First-principles data

Within B1WC, AgCuAs2O4 [P1, No. 1] is found to have a computed band-gap energy of 3.31 eV.
Within SOGGA11, SnSc2Se [Cmcm, No. 63] is found to have a volume of 22.9 Å³ per atom.
Within PBEsol, Hf4Ru3Zn [P4/mmm] (on the lattice of Hf4Fe3Zn) is found to have a B_0 of 251 GPa.
Within HSE06, Co3Ta [P6_3/mmc, No. 194] is found to have a DOS near E_F (about ±0.2 eV) of 0.502 states/eV per atom.
SnNiCu2 [P4/nmm, No. 129] was studied in PBEsol, where its minimum optical phonon frequency ω_min at the Γ point (imaginary modes negative) equals 96.24 1/cm.
GaAlPSb [P-4m2] was studied in PBEsol, where its B_0 equals 66 GPa.
CrPt6In [P4/mmm] was studied in PBEsol+DMFT, where its largest persistent d-electron local moment in the paramagnet equals 3.247 μB and its largest unscreened (instantaneous) d-shell local moment equals 3.558 μB.
Within r2SCAN+SOC, WPS5 [C2/c, No. 15] (remark: doubtful: it includes the strain energy of another functional's geometry) is found to have an E_form of -0.28 eV/atom.